First-principles data

Cu2GaAlO4 (P-3m1), Ho on Cu's site, in the growth that favours it most by r²SCAN with HSE06 band edges (remark: further charges may be stable) => formation energy with Fermi level at valence band top (charge +2) 2.42 eV, formation energy with Fermi level at valence band top (charge +1) 4.91 eV, formation energy with Fermi level at valence band top (charge 0) 7.46 eV
2H-S₂W (P6₃/mmc), tin-on-sulfur substitution, under the most favorable growth conditions for the defect by r²SCAN+rVV10 with HSE06 band edges => formation energy with Fermi level at valence band top (charge +2) 2.56 eV, formation energy with Fermi level at valence band top (charge +1) 2.32 eV, formation energy with Fermi level at valence band top (charge 0) 2.38 eV, formation energy with Fermi level at valence band top (charge -1) 3.03 eV, formation energy with Fermi level at valence band top (charge -2) 4.16 eV
Na₄O₈Pt₃Ti (C2/m), fluorine-on-oxygen substitution, Wyckoff position 8j (0.04, 0.26, 0.32), chemical potential limit giving the lowest defect formation energy by r²SCAN with HSE06 band edges => formation energy with Fermi level at valence band top (charge +1) 0.43 eV, formation energy with Fermi level at valence band top (charge 0) 1.60 eV, formation energy with Fermi level at valence band top (charge -1) 2.85 eV
CdMg₅O₆ (C2/m), chlorine-on-oxygen substitution, Wyckoff position 8j (0.24, 0.18, 0.24), chemical potential limit giving the lowest defect formation energy by r²SCAN with HSE06 band edges => formation energy with Fermi level at valence band top (charge +1) 0.62 eV, formation energy with Fermi level at valence band top (charge 0) 5.15 eV